{"compound": "Hf2ZnC", "space_group": "P63/mmc", "method": "DFT-LDA", "density of states within about 0.2 eV of the Fermi level [states/eV per atom]": 0.587}
{"compound": "Rh5Al", "space_group": "P4/mmm", "method": "r2SCAN meta-GGA", "density of states within about 0.2 eV of the Fermi level [states/eV per atom]": 1.064}
{"compound": "Pt2PdTe6", "space_group": "P-31m", "method": "optB86b-vdW", "density of states within about 0.2 eV of the Fermi level [states/eV per atom]": 0.376}
{"compound": "YNi2Ga", "space_group": "R-3m", "method": "HSE06 hybrid DFT", "density of states within about 0.2 eV of the Fermi level [states/eV per atom]": 0.457, "mean Fermi velocity [10⁵ m/s]": 6.648}